Calculated properties

With r²SCAN on HSE06 geometries, we obtain for the complex formed by a Mg-for-Si substitution and a Mg-for-Si substitution in 4H-SiC (4H polytype, Si(h) and Si(k) sites, q = +1, S = 5/2, symmetry ~Cs) a net spin on all the C atoms of 4.62 electrons, a net spin on all the Mg atoms of 0.26 electrons and a net spin on all the Si atoms of 0.12 electrons.